Calculated properties

HSE06 hybrid DFT run on BiAgLiNa in F-43m finished: calculated bandgap = 0.00 eV